Computed values

surface decomposition of SiI4* to SiI3* + I* on the Si termination of TaSi2(10-12) by harmonic transition-state theory on r2SCAN+rVV10//rev-vdW-DF2 (remark: the same calculation in rev-vdW-DF2 missed its lab check on barriers; it probably has a faster way to split) => log10 of the forward rate constant in s⁻¹ (200 °C) 11.5, log10 of the forward rate constant in s⁻¹ (300 °C) 11.7, log10 of the forward rate constant in s⁻¹ (400 °C) 11.8, log10 of the reaction probability per collision from the gas (300 °C) 0.0
Al3Sc(111), Al/Sc-terminated: C2H6* → 2 CH3* by harmonic transition-state theory on RPBE//rev-vdW-DF2 (remark: the reactant is unbound in this method, so this means little) => log10 of the forward rate constant in s⁻¹ (200 °C) -13.7, log10 of the forward rate constant in s⁻¹ (300 °C) -9.0, log10 of the forward rate constant in s⁻¹ (400 °C) -5.6